Computed values

LiCuZnAl2Se2S3 (#20) / HSE06 / magnetic moment: 0.00 μB/atom
Ca3MgRu2Si2 (#129) / r²SCAN+rVV10 / shear modulus: 33 GPa / Young's modulus: 81 GPa
Li2Al2SeS3 (#5) / r2SCAN / bulk modulus: 47 GPa
CsSc4Se6 (#12) / r2SCAN / density: 4.49 g/cm³ / energy above competing phases: 4 meV/atom / cohesive energy: 4.84 eV/atom / states at Fermi level: 0.27 per eV per atom